Calculated properties

## AuC₈V₁₅ [Cm], isolated Au impurity
DFT (r2SCAN) results
enthalpy of solution of the dopant: 2.88 eV
dopant solution enthalpy ΔH_sol at the solid solubility limit: 2.99 eV
impurity relaxation volume Ω_rel: 4.5 Å3
solute-vacancy binding energy: 1.92 eV

## AsIr₁₆Si₁₅ [Cm]
DFT (r2SCAN) results
mass density: 12.96 g/cm^3
E_compound − E_competing phases: 15 meV/atom
cohesive energy per atom: 6.54 eV atom⁻¹
DOS at the Fermi level: 0.37 per eV per atom